First-principles data

Q: What does r²SCAN+rVV10 give for γ′-GaSe?
A: The formation energy relative to the convex hull is 0.0 meV/atom, the crystal binding energy relative to isolated atoms is 3.54 eV per atom and the theoretical density is 5.02 g/cm3.
Experimentally, GaSe (hexagonal, layered) has a density of 5.03 g/cm³.

Task: estimate the DFT (r2SCAN) result for BaZnSiO4 (P63, hexagonal).
Answer: formation energy relative to the convex hull 10 meV/atom, crystal binding energy relative to isolated atoms 5.59 eV per atom and theoretical density 4.70 g/cm3